DFT results

GGA-PBEsol gives a (001)-oriented surface of Tl2ZnF4 (I4/mmm) (film thickness 20.7 Å) an E_surf of 0.09 J/m².
PET-OMat-S (machine-learned potential) gives a (11-20)-oriented surface of TaCrAlC (P-6m2) (film thickness 4.5 Å) an E_surf of 2.47 J/m².
r2SCAN meta-GGA predicts that a (010)-oriented surface of Zr4BTe4 (C2/m) (film thickness 7.5 Å) (remark: doubtful: it includes the strain energy of another functional's geometry) has an E_surf of 1.09 J/m².
PET-OMat-S (machine-learned potential) predicts that a (10-10)-oriented surface of TiIrP (P-62m) (film thickness 5.4 Å) has an E_surf of 2.06 J/m².